First-principles data

Within r²SCAN, fcc Al(111) with 8.1 nm⁻² of H, randomly deposited and then annealed (mean of 2 samples, 111 Å² surface cell) is found to have a mean length of the Al–H bonds joining the added atoms to the substrate of 1.77 Å.
Within r²SCAN, P-3m1 Pt2Al3(01-12) with one adsorbed H atom per cell (151 Å² surface cell) is found to have a mean length of the Al–H bonds joining the added atoms to the substrate of 1.79 Å.